## ZnMn2TiO6 (R3), -1.5% biaxial strain in the (0001) plane
revPBE0 results
net spin moment: 0.20 μB per atom